Computed values

Compound & Symmetry & Case & Method & Remark & Isotropic part of the ²⁹Si hyperfine tensor [MHz] & ²⁹Si anisotropic HFCC A$_{aniso}$ (A∥ = A$_{iso}$ + 2A_aniso) [MHz] \\
\hline
diamond cubic Si & Fd$\bar{3}$m & substitutional Ge paired with interstitial Fe, charge +1, spin 3/2, about Cs symmetry, nucleus: Si with 4 Si at 2.36 to 2.43 Å and 1 Fe at 2.68 Å, 2.68 Å from the atom with the most spin & PBEsol on HSE06 geometries & the isotropic part lacks core polarization & -3.30 & -1.07 \\